DFT results

Within TPSS, lanthanum aluminum indium carbide (La₆AlInC₂) (space group Fm3̄m) is found to have a formation energy of -0.30 eV/atom.